excess Ru atom in non-crystalline As2Se3, electron chemical potential at midgap by DD-PBE0 on r2SCAN geometries (remark: the same calculation in r2SCAN missed its lab check; a learned potential made the glass; the guest binds to a flaw of the glass in some cells) -> most stable charge state 0.00 e
reaction H2O + In(OH)2(NHInCl2(H2O))(H2O) → In(OH)2(NH2)(H2O) + InCl2(OH)(H2O) in water, 1 M in pure H2O, no dissociation, no explicit solvent waters by r2SCAN-D4/SMD//B3LYP-D4 (remark: checked against only a few measurements) -> Gibbs energy of reaction at 25 °C 11.1 kJ/mol
titanium nitride (Fm-3m), ordered substitutional alloy with Nb occupying 1/8 of the Ti sites, neutral Ti7NbN8 cell of symmetry Fm-3m, in tension along [100], other stresses relaxed by r2SCAN -> volume change (at 13.6% tensile strain) 9.2 %, volume change (at 15% tensile strain) 10.1 %, volume change (at 17.5% tensile strain) 11.8 %
the gas-phase ligand exchange InHF2 + AlH3 → InH2F + AlH2F by PW6B95-D3(BJ)//ωB97X-D3(BJ) (remark: not checked against measurements) -> reaction enthalpy at 298 K -133.2 kJ/mol
ordered Mg0.5Zn0.5Se (P-4m2), Pt replacing Zn, chemically ordered alloy by r2SCAN+rVV10 (remark: the spin is unsure) -> unpaired electrons (charge +2) 2, unpaired electrons (charge 0) 2, unpaired electrons (charge -1) 1, unpaired electrons (charge -2) 0.0, local moment on the Pt atom (charge +2, in its PAW sphere) 0.62 μB, local moment on the Pt atom (charge 0, in its PAW sphere) 0.95 μB
gallium arsenide, pair made of As on the Ga site and C replacing As, defect charge of +1 by r2SCAN -> Bader charge of As (one atom 1.0 Å from the defect's centre) 0.35 e, Bader charge of Ga (mean over 3 atoms 2.6 Å from the defect's centre) 0.80 e, Bader charge of As (mean over 3 atoms 3.1 Å from the defect's centre) -0.45 e, Bader charge of As (mean over 6 atoms 4.1 Å from the defect's centre) -0.67 e, Bader charge of As (mean over 2 atoms 4.8 Å from the defect's centre) -0.66 e, Bader charge of Ga (mean over 3 atoms 5.2 Å from the defect's centre) 0.66 e
amorphous In-Zn oxide (In:Zn = 1:5), O atom (bonded to 1 In and 3 Zn; 2.94 Å from the defect) at an O vacancy (charge +2; the missing O was bonded to 1 In and 3 Zn; nearest metals Zn at 1.7 Å, Zn at 1.9 Å, Zn at 2.5 Å, In at 2.7 Å and Zn at 3.3 Å) by r2SCAN (remark: such values missed their lab check; a learned potential made the glass; includes a lasting rearrangement of the glass) -> quadrupole coupling C_Q of ¹⁷O 2.49 MHz, field-gradient asymmetry η 0.64
reaction Pt(CH3)3(Cp)* → Pt(CH3)2(Cp)* + CH3* on Si-terminated PtSi(011) (axes b < a < c) precovered with 3.8 N(CH3)2 per nm², A = 1.58 nm² by optB88-vdW//rev-vdW-DF2 (remark: the same calculation in rev-vdW-DF2 missed its lab check on clean surfaces' barriers) -> activation barrier from the adsorbed reactant 0.93 eV, energy of the transition state relative to the gas-phase reactant 0.22 eV
monoclinic zirconia (P21/c), pair made of Cl replacing O and F in an interstitial position, charge +1, spin 1/2, on the O site with 3 Zr at a mean 2.09 Å, about C1 symmetry, nucleus: Cl with 1 O at 2.21 Å, 4 Zr at 2.47 to 2.92 Å and 1 F at 2.49 Å, part of the defect, 2.21 Å from the atom with the most spin by PBEsol on HSE06 geometries (remark: this charge is never the stable one) -> quadrupole coupling eQVzz/h of ³⁵Cl -29.5 MHz, net spin on the atom (in its Voronoi cell) 0.268 electrons
amorphous InGaZnO4 surface carrying 6.9 × 10¹⁴ OH/cm², band of the Ga-O stretch of OH bonded to Ga and In (2 modes per cell) at the reacting site after the step O-GaMe2* + H2O → O-GaMe(OH)* + CH4 (earlier: GaMe3 binds at O-H and loses Me as CH4), simulation cell of 1.2 nm² by PBEsol (remark: one small patch, and a learned potential made the glass; the product may have lower forms) -> mean length of the stretching bonds 1.903 Å
bond-breaking step CH3CH2OH* → CH3CHOH* + H* on chlorine-precovered molybdenum (110), 8.9 Cl nm⁻², A = 1.12 nm² by harmonic transition-state theory on optB88-vdW//rev-vdW-DF2 (remark: the same calculation in rev-vdW-DF2 missed its lab check on clean surfaces' barriers; the layer rearranges into a higher form than its reference, and a lower one may exist; an adsorbed state may be short-lived; only an estimate, as no saddle converged) -> log10 of the backward rate constant in s⁻¹ (300 °C, per site at unit coverages) 13.1
non-crystalline In-Zn oxide of metal composition In:Zn = 2:1, O atom (bonded to 3 In and 1 Zn; 3.81 Å from the defect) at an O vacancy holding two H (charge 0; as two H on metals; the missing O was bonded to 4 In; nearest metals In at 2.1 Å, In at 2.3 Å, In at 2.4 Å, In at 2.8 Å and Zn at 3.7 Å) by HSE06 on r2SCAN geometries (remark: such values missed their lab check; a learned potential made the glass) -> quadrupole coupling C_Q of ¹⁷O 2.07 MHz